Simulation summary

Compound, System, Method, Remark, Length of the O-N bond to the substrate [Å], Height above the topmost non-hydrogen atom of the adsorbate-free surface [Å]
amorphous Si3N4 with surface densities of 4.3 F per nm² and 4.3 NH per nm², "O atom (bonded to N of the surface) of reacted O3 (split into O (on N) and O2 (on Si)), surface concentration Γ = 0.86 nm⁻²", r2SCAN+rVV10, "one small patch, and a learned potential made the glass; the surface is metastable, as it has a lower form; other products may be lower", 1.27, 0.4